clean Si(111)-2×2 with adatoms, reaction SiF4(g) → SiF3* + F* (dissociative adsorption; SiF3 goes to the Si rest atom and F to the Si adatom) at an adatom and the nearest rest atom (bare Si and bare Si), simulation box cross-sectional area: 1.54 nm2
functional: r2SCAN+rVV10
zero-point correction to the activation barrier (from the adsorbed state): -0.02 eV
zero-point correction to the transition-state energy (relative to the separated reactants): -0.01 eV
zero-point correction to the adsorption energy before reaction: 0.01 eV
zero-point correction to the reaction energy (from the separated reactants to the product): 0.03 eV

hydroxylated α-Al2O3(0001) surface bearing 15.3 bridging OH per nm², reaction O-H* + O-B(OH)2* → (O)2B(OH)* + H2O (condensation; following O-H* + BCl3 → O-BCl2* + HCl and then O-BCl2* + H2O → O-BCl(OH)* + HCl and then O-BCl(OH)* + H2O → O-B(OH)2* + HCl; the grafted B is bonded to one O of the surface), simulation box cross-sectional area: 1.37 nm2
functional: r2SCAN+rVV10
zero-point correction to the activation barrier: -0.10 eV
zero-point correction to the reaction energy (to the separated products): -0.16 eV

α-cristobalite SiO2(101) with 4.9 single silanols per nm², reaction O-H* + GeCl4 + NMe3 → O-GeCl3* + NMe3·HCl (first ligand exchange), 1.63 nm² cell
functional: r2SCAN+rVV10
zero-point correction to the activation barrier (from the adsorbed state): 0.03 eV
zero-point correction to the transition-state energy (relative to the separated reactants): 0.01 eV
zero-point correction to the co-adsorption energy of both molecules before reaction: -0.02 eV
zero-point correction to the reaction energy (from the separated reactants to the separated products): -0.02 eV

AlN(10-10), with one NH2 on each top Al and one H on each top N, reaction N-AlH2(NMe3)* + NH3 → N-AlH(NH2)(NMe3)* + H2 (co-reactant's ligand exchange; following N-H* + AlH3(NMe3) → N-AlH2(NMe3)* + H2; the grafted Al is bonded to one N and two NH2 of the surface), 0.93 nm² cell
functional: r2SCAN+rVV10
zero-point correction to the activation barrier (from the adsorbed state): -0.06 eV
zero-point correction to the transition-state energy (relative to the separated reactants): 0.03 eV
zero-point correction to the adsorption energy before reaction: 0.08 eV

β-Si3N4(0001) passivated by 6.0 NH2 and 6.0 NH per nm², etch step (*N)2SiF2 + HCl(g) → (*N)SiClF2 + *NH (HCl breaking the Si-N back bond; once the site has reacted with 1 HF; the site also has a dative bond to *NH2), periodic surface cell, 1.50 nm² in area
functional: r2SCAN+rVV10
zero-point correction to the activation barrier (from the adsorbed state): -0.11 eV
zero-point correction to the transition-state energy (relative to the separated reactants): 0.03 eV
zero-point correction to the reaction energy (from the separated reactants to the product): 0.13 eV

Si0.5Ge0.5(100)(2×1) with one F per dimer atom, etch step F2(g) → F (on a further Ge) + F (on its neighbour Si and the site's own Ge), with the surface's Si-Ge (the named bond) parted (the first reaction of F2 near the Ge-Si back bond of (*Si)2(*SiF)GeF), near the site: one Si atom starts bonded to Si at 2.35, Ge at 2.39, Ge at 2.40, Ge at 2.40 Å, 1.22 nm² cell
functional: r2SCAN+rVV10
remark: one random arrangement of the alloy
zero-point correction to the activation barrier (from the adsorbed state): -0.02 eV
zero-point correction to the transition-state energy (relative to the separated reactants): 0.00 eV
zero-point correction to the adsorption energy before reaction: 0.02 eV
zero-point correction to the reaction energy (from the separated reactants to the product): 0.04 eV

fluorinated rutile SnO2(110), with 9.3 F per nm², ligand transfer F* + HBr → Br* + HF, which hands Br to a top Sn atom (originally bonded to 5 O and 1 F), 1.29 nm² cell
functional: r2SCAN+rVV10
remark: sensitive to the slab's thickness
zero-point correction to the activation barrier (from the adsorbed state): -0.02 eV
zero-point correction to the transition-state energy (relative to the separated reactants): 0.01 eV
zero-point correction to the adsorption energy before reaction: 0.03 eV
zero-point correction to the reaction energy (from the separated reactants to the separated products): 0.05 eV

clean Ge(111)-(2×2) with adatoms, reaction GeH3Cl(g) → GeH3* + Cl* (dissociative adsorption; GeH3 goes to the Ge rest atom and Cl to the Ge adatom) at an adatom and the nearest rest atom (bare Ge and bare Ge), slab model with a 1.66 nm² lateral cell
functional: r2SCAN+rVV10
zero-point correction to the activation barrier (from the adsorbed state): 0.00 eV
zero-point correction to the transition-state energy (relative to the separated reactants): 0.01 eV
zero-point correction to the adsorption energy before reaction: 0.01 eV
zero-point correction to the reaction energy (from the separated reactants to the product): 0.01 eV

amorphous InGaZnO4 with a surface OH density of 6.9 nm⁻², reaction O-H* + ZrCl4 → O-ZrCl3* + HCl (first ligand exchange), simulation box cross-sectional area: 1.16 nm2
functional: r2SCAN+rVV10
remark: one patch of a glass that a learned potential made; other bonds change too
zero-point correction to the activation barrier (from the adsorbed state): -0.15 eV
zero-point correction to the transition-state energy (relative to the separated reactants): -0.12 eV
zero-point correction to the reaction energy (from the separated reactants to the separated products): -0.11 eV